First-principles data

AgGaTe4Zn2 in I-42m, no. 121
functional: DFT (LDA)
calculated band gap: 0.8 eV

Sn4Ge7Si in P3m1, -1% biaxial strain in the (0001) plane
functional: DFT-PBEsol
density of states within about 0.4 eV of the Fermi level: 0.184 states/eV per atom
energy relative to the unstrained cell: 2.158 meV/atom
mean in-plane stress, positive in tension: -1.313 GPa

Ba2BrClO2Zn in Cm, no. 8
functional: DFT-HSE06
density: 4.726 g/cm³
mean distance to the nearest neighbour: 2.438 Å
lattice constant a: 11.76 Å
lattice constant b: 4.216 Å
lattice constant c: 8.071 Å
β of the conventional cell: 121.1 °

ordered ZnS0.5Se0.25Te0.25 in Cm, no. 8
functional: DFT-PBEsol
remark: doubtful
mean electronic relative permittivity: 7.171
long-wavelength refractive index (mean over directions): 2.678